Relaxed structures from a DFT study of Sn on Ga's site at the Ga core of the Frank partial of vacancy type in GaAs (F-43m)

They can include metastable forms and reference structures, such as a clean host or a free molecule. Learned potentials proposed many of the starting structures, and made any amorphous part.

The defect in the dipole's cell (As308Ga307Sn, charge +1), relaxed in r2SCAN:
616
Lattice="21.3215 -21.2769 -1.8854 20.0624 21.2769 1.9412 0 0 16.0337" pbc="T T T"
As 23.968 -11.878 0.049
Ga 26.286 -11.05 0.027
As 26.288 -8.59 0.032
Ga 28.536 -7.631 0.005
As 33.08 -7.472 0.019
Ga 7.865 -6.638 0.043
Ga 35.279 -6.266 0.049
As 28.507 -5.219 0.022
Ga 24.008 -4.55 0.04
As 7.915 -4.169 0.032
Ga 30.546 -3.897 0.037
As 35.286 -3.736 0.043
Ga 10.279 -3.615 -0.032
Ga 3.354 -2.956 0.03
As 24.101 -2.112 0.043
Ga 29.547 -1.703 -0.025
Ga 26.342 -1.189 -0.046
As 3.497 -0.471 0.042
As 37.717 -0.353 0.047
As 19.107 -18.34 0.09
Ga 21.495 -17.579 0.093
As 21.583 -15.117 0.072
Ga 23.94 -14.342 0.059
Ga 16.95 -14.096 0.076
As 17.002 -11.632 0.07
Ga 19.348 -10.947 0.064
Ga 12.43 -10.399 0.077
As 19.379 -8.497 0.062
As 12.446 -7.945 0.089
Ga 21.7 -7.756 0.052
Ga 14.814 -7.387 0.058
As 21.708 -5.309 0.054
As 14.847 -4.957 0.06
Ga 17.191 -4.326 0.065
Ga 37.646 -2.849 0.053
As 17.242 -1.908 0.086
Ga 19.552 -1.169 0.063
Ga 12.702 -0.592 0.094
Ga 14.955 2.118 0.216
As 12.6 1.739 0.871
Ga 9.472 7.557 1.784
As 7.359 6.178 1.937
As 14.093 7.653 1.922
As 9.534 10.017 1.873
As 16.307 11.025 1.949
Ga 11.688 11.315 1.907
Ga 27.459 -14.3 2.034
As 27.472 -11.797 2.039
Ga 29.687 -10.644 2.013
As 29.761 -8.177 2.027
Ga 25.146 -7.78 2.039
Ga 31.903 -6.83 2.027
As 25.143 -5.326 2.046
Ga 27.401 -4.411 2.023
As 31.929 -4.307 2.007
As 4.505 -3.834 2.032
Ga 6.894 -3.166 2.034
Ga 34.083 -2.928 2.044
As 27.654 -1.966 2.031
Ga 22.972 -1.24 2.04
As 7.173 -0.653 2.023
As 34.085 -0.301 2.037
Ga 4.813 0.316 2.021
Ga 31.918 1.013 1.984
As 22.982 1.184 2.043
Ga 25.285 1.962 2.034
As 4.969 2.817 2.01
As 32.164 3.494 2.013
Ga 7.376 3.602 2.017
Ga 34.551 4.044 2.02
As 25.298 4.366 2.022
As 18.537 4.526 2.043
Ga 27.64 4.938 2.016
Ga 20.823 5.308 2.025
As 34.655 6.527 2.012
As 27.724 7.368 2.004
As 20.844 7.746 1.992
Ga 30.102 7.871 2.007
Ga 23.158 8.485 1.996
Ga 16.337 8.583 1.962
As 30.124 10.326 1.999
As 23.187 10.927 1.982
Ga 25.526 11.609 1.989
Ga 18.612 11.867 1.964
As 25.562 14.055 1.978
As 18.637 14.323 1.954
Ga 20.977 15.105 1.966
As 21.045 17.565 1.958
As 22.68 -18.407 2.102
Ga 17.943 -17.486 2.094
As 25.117 -15.151 2.066
As 18.064 -15.008 2.08
Ga 20.426 -14.278 2.077
As 20.478 -11.815 2.067
As 13.547 -11.332 2.071
Ga 22.814 -11.05 2.056
Ga 15.899 -10.713 2.073
As 22.837 -8.591 2.054
As 15.921 -8.264 2.074
As 8.959 -7.563 2.055
Ga 18.268 -7.622 2.067
Ga 11.308 -6.96 2.064
As 18.292 -5.186 2.07
As 11.324 -4.477 2.07
Ga 20.603 -4.454 2.058
Ga 13.733 -4.112 2.066
As 20.675 -2.017 2.056
As 13.706 -1.717 2.074
Ga 16.082 -1.074 2.08
Ga 38.956 0.458 2.05
As 16.256 1.317 2.092
Ga 18.521 2.097 2.061
Ga 13.995 5.259 2.126
As 11.571 4.74 2.535
As 12.745 1.498 3.385
As 10.85 6.877 3.661
Ga 12.897 8.272 3.905
As 12.892 10.706 3.921
As 15.15 14.248 3.942
As 17.505 17.599 3.947
As 19.971 20.877 3.948
Ga 26.274 -11.054 4.045
As 26.278 -8.592 4.046
As 12.448 -7.933 4.045
Ga 28.515 -7.618 4.027
As 33.08 -7.481 4.042
As 28.493 -5.211 4.038
Ga 23.997 -4.557 4.049
Ga 30.645 -4.087 4.042
As 35.289 -3.738 4.049
Ga 3.355 -2.959 4.028
Sn 29.554 -1.721 4.015
Ga 26.28 -1.236 4.047
As 3.502 -0.476 4
Ga 1.164 0.397 3.996
Ga 35.371 0.529 4.037
As 30.584 0.629 4.038
As 26.389 1.144 4.043
Ga 21.854 2.025 4.05
Ga 15.041 2.112 4.027
As 8.554 2.611 4.045
As 35.62 3.057 4.031
Ga 3.75 3.648 3.996
As 28.73 4.134 4.043
As 21.913 4.457 4.037
Ga 31.122 4.485 4.037
Ga 24.217 5.2 4.043
Ga 17.43 5.348 4.045
As 31.212 6.941 4.017
Ga 33.577 7.486 4.019
As 24.271 7.627 4.001
As 17.438 7.781 3.986
Ga 26.609 8.283 3.988
Ga 19.734 8.588 3.998
As 26.641 10.715 3.987
As 19.748 11.036 3.975
Ga 29.016 11.255 4
Ga 15.131 11.768 3.951
Ga 22.074 11.799 3.983
As 22.12 14.255 3.972
Ga 24.473 14.971 3.983
Ga 17.469 15.13 3.956
Ga 19.875 18.4 3.957
As 19.109 -18.341 4.102
Ga 21.497 -17.583 4.107
As 21.581 -15.12 4.085
Ga 23.937 -14.347 4.074
Ga 16.948 -14.102 4.082
As 23.959 -11.882 4.063
As 17.001 -11.639 4.075
Ga 19.347 -10.952 4.072
Ga 12.437 -10.387 4.06
As 19.376 -8.502 4.069
Ga 21.697 -7.762 4.059
Ga 14.813 -7.367 4.084
Ga 7.858 -6.634 4.059
Ga 35.28 -6.27 4.057
As 21.701 -5.318 4.061
As 14.838 -4.931 4.093
Ga 17.187 -4.323 4.076
As 7.9 -4.162 4.063
Ga 37.648 -2.847 4.063
As 24.043 -2.122 4.054
As 17.243 -1.905 4.066
Ga 19.554 -1.163 4.056
Ga 12.708 -0.786 4.134
As 37.714 -0.351 4.053
Ga 8.246 0.11 4.147
As 19.558 1.267 4.092
As 15.171 4.505 4.087
Ga 10.268 -3.64 4.176
Ga 11.027 3.089 4.252
As 10.352 -1.222 4.816
Ga 28.583 1.856 4.818
Ga 9.56 7.312 5.787
As 9.599 9.864 5.832
As 7.347 6.14 5.901
As 13.994 7.522 5.938
Ga 11.687 11.294 5.925
Ga 27.493 -14.321 6.048
As 27.487 -11.813 6.037
Ga 29.716 -10.688 5.958
As 29.774 -8.206 6.008
As 25.145 -5.32 6.049
Ga 27.402 -4.4 6.049
As 4.469 -3.849 6.042
As 27.682 -1.957 6.042
Ga 4.665 0.336 6.03
Ga 25.214 1.922 6.036
As 4.952 2.818 6
As 32.16 3.432 6.038
Ga 7.376 3.593 6.018
Ga 34.537 4.033 6.037
As 25.341 4.348 6.028
Ga 27.667 5.076 6.029
Ga 20.806 5.297 6.042
As 34.652 6.518 6.027
As 27.709 7.469 6.014
As 20.856 7.738 5.998
Ga 30.106 7.891 6.015
Ga 16.249 8.515 5.98
Ga 23.167 8.486 6.003
As 30.133 10.342 6.007
As 23.188 10.926 5.989
As 16.282 10.979 5.962
Ga 25.531 11.589 5.997
Ga 18.591 11.844 5.975
As 25.561 14.041 5.99
As 18.627 14.307 5.963
Ga 20.97 15.097 5.972
As 21.043 17.559 5.962
As 22.692 -18.406 6.115
Ga 17.941 -17.485 6.103
As 25.136 -15.152 6.075
As 18.061 -15.007 6.09
Ga 20.421 -14.277 6.086
As 20.476 -11.814 6.077
As 13.537 -11.309 6.078
Ga 22.81 -11.048 6.067
Ga 15.899 -10.726 6.079
As 22.836 -8.588 6.064
As 15.924 -8.282 6.076
Ga 25.144 -7.774 6.052
As 8.973 -7.57 6.061
Ga 18.266 -7.627 6.075
Ga 11.358 -7.089 6.077
Ga 31.901 -6.827 6.051
As 18.288 -5.192 6.077
As 11.41 -4.662 6.084
Ga 20.599 -4.46 6.067
As 31.928 -4.301 6.079
Ga 13.745 -4.008 6.101
Ga 6.836 -3.167 6.064
Ga 34.098 -2.942 6.056
As 20.647 -2.025 6.073
As 13.855 -1.565 6.142
Ga 22.948 -1.251 6.064
Ga 16.204 -1.031 6.088
As 6.923 -0.638 6.084
As 34.141 -0.329 6.051
Ga 38.965 0.456 6.06
Ga 31.969 0.9 6.077
As 22.939 1.174 6.052
As 16.056 1.371 6.134
Ga 18.386 2.113 6.081
As 18.507 4.538 6.07
Ga 13.897 5.074 6.073
As 12.111 3.427 6.383
As 10.382 -1.186 7.342
Ga 28.618 1.84 7.289
As 10.707 6.852 7.844
Ga 12.83 8.193 7.936
As 12.876 10.656 7.936
Ga 26.287 -11.05 8.045
As 26.288 -8.59 8.049
Ga 28.536 -7.631 8.025
As 28.508 -5.218 8.039
As 7.916 -4.169 8.048
Ga 30.546 -3.894 8.05
Ga 10.279 -3.615 7.985
Ga 3.354 -2.956 8.047
Ga 8.333 0.205 7.963
Ga 1.162 0.398 8.035
As 30.532 0.5 8.045
As 26.398 1.178 8.037
As 8.586 2.817 8.046
As 35.621 3.051 8.04
Ga 3.77 3.648 8.005
As 28.737 4.136 8.014
As 21.921 4.455 8.041
Ga 31.126 4.497 8.026
Ga 24.222 5.198 8.015
As 31.212 6.951 8.019
Ga 33.574 7.503 8.025
As 24.269 7.627 8.013
As 17.446 7.781 7.981
Ga 26.607 8.282 8.035
Ga 19.74 8.586 7.992
As 26.638 10.713 8.013
As 19.748 11.033 7.98
Ga 29.01 11.253 8.01
Ga 15.111 11.753 7.957
Ga 22.072 11.795 7.99
As 15.143 14.241 7.952
As 22.11 14.249 7.98
Ga 24.46 14.96 7.987
Ga 17.465 15.128 7.963
As 17.506 17.6 7.957
Ga 19.881 18.403 7.965
As 19.996 20.88 7.956
As 19.108 -18.341 8.108
Ga 21.495 -17.579 8.111
As 21.583 -15.117 8.089
Ga 23.94 -14.342 8.076
Ga 16.949 -14.097 8.094
As 23.968 -11.878 8.067
As 17.002 -11.633 8.087
Ga 19.347 -10.948 8.081
Ga 12.43 -10.398 8.095
As 19.379 -8.498 8.079
As 12.446 -7.944 8.106
Ga 21.7 -7.756 8.069
As 33.079 -7.472 8.061
Ga 14.814 -7.387 8.076
Ga 7.865 -6.637 8.06
Ga 35.279 -6.265 8.069
As 21.708 -5.309 8.069
As 14.847 -4.956 8.078
Ga 24.009 -4.55 8.058
Ga 17.191 -4.326 8.084
As 35.286 -3.735 8.072
Ga 37.646 -2.849 8.074
As 24.1 -2.112 8.052
As 17.242 -1.908 8.108
Ga 29.543 -1.702 8.107
Ga 19.552 -1.168 8.09
Ga 26.343 -1.191 8.106
Ga 12.702 -0.592 8.111
As 3.497 -0.472 8.059
As 37.717 -0.353 8.067
Ga 35.373 0.521 8.067
As 19.566 1.261 8.054
Ga 21.86 2.023 8.058
As 15.111 4.521 8.117
Ga 17.386 5.351 8.079
Ga 14.954 2.119 8.234
Ga 10.732 4.343 8.162
As 12.6 1.739 8.889
Ga 9.472 7.557 9.803
As 14.093 7.653 9.941
As 9.534 10.017 9.894
Ga 11.688 11.315 9.933
Ga 29.686 -10.634 10.032
As 29.761 -8.167 10.048
Ga 27.404 -4.4 10.043
As 4.505 -3.834 10.049
As 7.173 -0.653 10.04
Ga 4.814 0.316 10.038
Ga 31.884 1.006 10.05
As 4.969 2.817 10.027
As 32.16 3.486 10.039
Ga 7.376 3.601 10.034
Ga 34.546 4.04 10.041
As 25.3 4.372 10.041
Ga 27.645 4.938 10.038
Ga 20.823 5.308 10.043
As 7.359 6.178 9.955
As 34.653 6.524 10.03
As 27.725 7.368 10.022
As 20.844 7.746 10.009
Ga 30.103 7.874 10.026
Ga 23.157 8.486 10.013
Ga 16.337 8.583 9.979
As 30.124 10.328 10.016
As 23.187 10.928 9.999
As 16.307 11.026 9.967
Ga 25.526 11.61 10.006
Ga 18.612 11.867 9.981
As 25.562 14.056 9.995
As 18.637 14.323 9.972
Ga 20.977 15.105 9.983
As 21.045 17.565 9.976
As 22.681 -18.407 10.119
Ga 17.941 -17.487 10.111
As 25.118 -15.15 10.084
As 18.064 -15.009 10.097
Ga 20.425 -14.277 10.094
Ga 27.459 -14.297 10.051
As 20.479 -11.814 10.084
As 27.473 -11.793 10.057
As 13.548 -11.33 10.088
Ga 22.814 -11.048 10.073
Ga 15.9 -10.712 10.09
As 22.84 -8.589 10.07
As 15.923 -8.262 10.091
Ga 25.148 -7.775 10.057
As 8.959 -7.562 10.072
Ga 18.27 -7.621 10.084
Ga 11.309 -6.959 10.081
Ga 31.889 -6.791 10.057
As 25.148 -5.322 10.059
As 18.296 -5.184 10.088
As 11.325 -4.477 10.087
Ga 20.608 -4.453 10.076
As 31.888 -4.274 10.054
Ga 13.733 -4.112 10.083
Ga 6.894 -3.166 10.051
Ga 34.057 -2.927 10.064
As 20.69 -2.016 10.078
As 27.733 -1.965 10.051
As 13.706 -1.717 10.092
Ga 22.994 -1.244 10.066
Ga 16.081 -1.073 10.099
As 34.069 -0.299 10.057
Ga 38.956 0.457 10.07
As 22.988 1.182 10.062
As 16.256 1.318 10.109
Ga 25.289 1.969 10.056
Ga 18.521 2.098 10.079
As 18.537 4.526 10.06
Ga 13.994 5.259 10.144
As 11.571 4.74 10.554
As 12.745 1.498 11.403
As 10.85 6.877 11.68
Ga 12.897 8.272 11.924
As 12.894 10.705 11.944
Ga 28.513 -7.59 12.044
Ga 3.355 -2.959 12.045
Ga 29.563 -1.69 12.036
As 3.502 -0.476 12.017
Ga 1.165 0.397 12.012
Ga 15.041 2.112 12.044
As 35.62 3.053 12.048
Ga 3.75 3.649 12.013
As 31.212 6.946 12.034
Ga 33.577 7.488 12.036
As 24.271 7.63 12.018
As 17.438 7.781 12.003
Ga 26.61 8.283 12.005
Ga 19.734 8.589 12.014
As 26.642 10.716 12.003
As 19.748 11.037 11.992
Ga 29.015 11.257 12.017
Ga 15.132 11.769 11.97
Ga 22.074 11.8 12
As 15.149 14.249 11.962
As 22.12 14.255 11.989
Ga 24.473 14.971 12
Ga 17.468 15.13 11.974
As 17.504 17.599 11.967
Ga 19.874 18.4 11.975
As 19.971 20.877 11.966
As 19.109 -18.341 12.118
Ga 21.497 -17.583 12.123
As 21.581 -15.12 12.101
Ga 23.937 -14.345 12.091
Ga 16.947 -14.102 12.099
As 23.961 -11.879 12.08
As 17.002 -11.638 12.091
Ga 26.274 -11.047 12.061
Ga 19.348 -10.949 12.089
Ga 12.438 -10.385 12.076
As 26.282 -8.585 12.063
As 19.38 -8.499 12.086
As 12.449 -7.932 12.061
Ga 21.702 -7.757 12.076
As 33.074 -7.469 12.059
Ga 14.814 -7.366 12.101
Ga 7.858 -6.634 12.076
Ga 35.275 -6.263 12.074
As 21.711 -5.311 12.078
As 28.498 -5.188 12.055
As 14.84 -4.93 12.11
Ga 24.01 -4.547 12.066
Ga 17.19 -4.322 12.093
As 7.9 -4.162 12.08
Ga 30.552 -3.886 12.058
As 35.278 -3.734 12.066
Ga 37.639 -2.847 12.079
As 24.109 -2.112 12.07
As 17.248 -1.904 12.083
Ga 19.56 -1.163 12.073
Ga 26.365 -1.214 12.061
As 37.71 -0.351 12.07
As 30.538 0.511 12.054
Ga 35.365 0.523 12.053
As 26.403 1.162 12.063
As 19.562 1.267 12.108
Ga 21.858 2.023 12.067
As 8.554 2.611 12.062
As 28.738 4.128 12.06
As 15.171 4.505 12.104
As 21.914 4.456 12.054
Ga 31.125 4.49 12.054
Ga 24.217 5.203 12.06
Ga 17.43 5.349 12.062
Ga 10.268 -3.64 12.193
Ga 12.707 -0.786 12.151
Ga 8.246 0.11 12.165
Ga 11.027 3.088 12.269
As 10.352 -1.222 12.832
Ga 28.617 1.84 12.814
Ga 9.559 7.317 13.804
As 9.599 9.869 13.849
As 7.347 6.142 13.917
Ga 11.683 11.305 13.942
Ga 29.715 -10.678 13.973
As 29.773 -8.196 14.02
Ga 4.666 0.337 14.047
As 4.952 2.819 14.016
As 32.156 3.422 14.046
Ga 7.376 3.595 14.035
As 25.342 4.353 14.044
Ga 27.672 5.072 14.041
As 34.651 6.516 14.042
As 13.996 7.52 13.955
As 27.711 7.467 14.029
As 20.857 7.738 14.015
Ga 30.106 7.894 14.031
Ga 16.249 8.515 13.997
Ga 23.167 8.487 14.021
As 30.133 10.344 14.024
As 23.188 10.927 14.007
As 16.284 10.979 13.978
Ga 25.532 11.59 14.013
Ga 18.592 11.844 13.992
As 25.562 14.041 14.007
As 18.628 14.307 13.98
Ga 20.97 15.097 13.989
As 21.044 17.559 13.979
As 22.692 -18.406 14.131
Ga 17.941 -17.485 14.118
As 25.136 -15.151 14.092
As 18.061 -15.007 14.106
Ga 20.422 -14.276 14.102
Ga 27.493 -14.318 14.064
As 20.477 -11.813 14.094
As 27.488 -11.81 14.052
As 13.538 -11.309 14.094
Ga 22.811 -11.046 14.084
Ga 15.899 -10.725 14.095
As 22.838 -8.587 14.081
As 15.925 -8.281 14.093
Ga 25.146 -7.77 14.068
As 8.973 -7.57 14.078
Ga 18.268 -7.626 14.091
Ga 11.358 -7.089 14.094
Ga 31.888 -6.789 14.054
As 25.148 -5.317 14.07
As 18.292 -5.191 14.094
As 11.411 -4.662 14.1
Ga 20.603 -4.459 14.082
Ga 27.402 -4.391 14.063
As 31.888 -4.269 14.066
Ga 13.745 -4.008 14.117
As 4.469 -3.849 14.058
Ga 6.836 -3.167 14.081
Ga 34.072 -2.943 14.07
As 20.663 -2.024 14.084
As 27.75 -1.959 14.058
Ga 22.971 -1.255 14.07
Ga 16.203 -1.031 14.102
As 6.923 -0.638 14.101
As 34.129 -0.329 14.065
Ga 38.965 0.455 14.074
Ga 31.942 0.885 14.052
As 22.946 1.172 14.068
Ga 25.219 1.928 14.053
Ga 18.386 2.113 14.096
Ga 34.531 4.03 14.05
As 18.507 4.538 14.086
Ga 13.897 5.072 14.09
Ga 20.806 5.297 14.058
As 13.855 -1.565 14.158
As 16.056 1.371 14.15
As 12.11 3.426 14.4
Ga 28.619 1.846 15.285
As 10.382 -1.186 15.359
As 10.707 6.853 15.859
As 12.877 10.655 15.947
Ga 8.333 0.206 15.98
As 30.531 0.5 16.047
Ga 3.77 3.649 16.022
As 28.738 4.135 16.029
Ga 31.126 4.497 16.029
Ga 24.222 5.198 16.031
As 31.213 6.951 16.033
Ga 33.574 7.504 16.039
As 24.269 7.627 16.03
As 17.447 7.781 15.998
Ga 12.83 8.193 15.951
Ga 26.608 8.281 16.049
Ga 19.74 8.586 16.009
As 26.638 10.712 16.029
As 19.749 11.033 15.998
Ga 29.01 11.253 16.027
Ga 15.111 11.754 15.973
Ga 22.073 11.795 16.007
As 15.143 14.242 15.966
As 22.111 14.249 15.997
Ga 24.46 14.96 16.004
Ga 17.465 15.128 15.979
As 17.506 17.6 15.97
Ga 19.881 18.403 15.981
As 19.996 20.88 15.972
Ga 1.162 0.398 16.051
Ga 35.375 0.522 16.07
As 26.404 1.18 16.051
As 19.566 1.261 16.069
Ga 21.859 2.023 16.07
As 8.586 2.818 16.062
As 35.621 3.051 16.054
As 15.112 4.521 16.133
As 21.92 4.455 16.056
Ga 17.386 5.351 16.096
Ga 10.732 4.344 16.177
